Computed values

Zr2Al (I4/mcm, no. 140) by DFT (r2SCAN) => formation energy from the elements -0.37 eV atom⁻¹